Simulation summary

PET-OMat-S (machine-learned potential) predicts that InAl3SbAs3 (P3m1) has a second-order elastic constant C$_{44}$ of 25.90 GPa, a Hill-averaged Poisson ratio of 0.269, a hardness (Vickers, empirical estimate) of 4.564 GPa, a longitudinal wave velocity of the polycrystalline aggregate of 4.760 km/s, a polycrystalline transverse sound velocity of 2.674 km/s and an elastic Debye temperature θ$_D$ of 296.7 K.

revTPSS gives AgPO$_3$ (R$\bar{3}$, rhombohedral) (at the lattice parameters of AgVO$_3$) (remark: doubtful: the gap is so narrow that the bands may be inverted) an electron effective mass m* of 0.22 m0.

DFT-r2SCAN gives BaSr2RuSb2O6 (P3m1) a lattice parameter along the a axis of 5.708 Å, a lattice parameter c of 6.787 Å, a D$_{calc}$ of 6.530 g cm⁻³, an average nearest-neighbour interatomic distance of 2.208 Å, a distance from antimony to the closest atom in its first coordination shell of 2.025 Å and a longest center-to-vertex distance in the Sb coordination polyhedron of 2.053 Å.

DFT-HSE06 predicts that Ti4Si2SnPb (P2/m) has an average volume per atom of 18.7 Å³ per atom.